⅓ Br + ⅓ CH3 + ⅓ H on Si(111) at +3% strain by HSE06 => ionisation potential 5.10 eV, electron affinity 4.17 eV
1:1:1 H/P/SH-terminated Si(111) surface (ε = −1%) by r2SCAN => ionisation potential 5.10 eV, electron affinity 4.44 eV